rev-vdW-DF2 run on ScGe2SbTe5 (No. 156), neutral antimony on the germanium site (site 1 of 2), relative to the pure elements, supercell of 36 atoms (remark: doubtful) finished: formation enthalpy = 0.8 eV
DFT-PBEsol run on Ga3AlN2P2 (No. 8), neutral gallium vacancy (next to 2 N), relative to the pure elements, supercell of 32 atoms finished: formation enthalpy = 3.3 eV
DFT-PBE run on MgSn2SSe2 (P-3m1), neutral Sn-on-S antisite, 24-atom cell, from the pure elements finished: formation enthalpy = 2.2 eV
PBEsol+D3(BJ) run on GaAl2N3 (No. 156), neutral aluminum on the gallium site, 24-atom supercell under +2% (0001) biaxial strain ({111} of the parent cubic lattice), pure-element chemical potentials (remark: doubtful: it includes the strain energy of another functional's geometry) finished: formation enthalpy = -1.6 eV
DFT-r2SCAN run on C (Fd-3m), neutral Li interstitial, 32-atom cell, from the pure elements finished: formation enthalpy = 8.7 eV
DFT-r2SCAN run on Ge3Si (R-3m), neutral Ge vacancy (site 3 of 3), 32-atom cell, Si-rich (remark: doubtful: it includes the strain energy of another functional's geometry) finished: formation enthalpy = 2.9 eV
PBE+D3(BJ) run on MgZnO2 (P3m1), neutral Mg-on-Zn antisite, 36-atom cell, from the pure elements (remark: doubtful: it includes the strain energy of another functional's geometry) finished: formation enthalpy = -2.4 eV
DFT-r2SCAN run on Mo2GaC MAX phase (No. 194), neutral gallium vacancy, relative to the pure elements, supercell of 32 atoms finished: formation enthalpy = 1.9 eV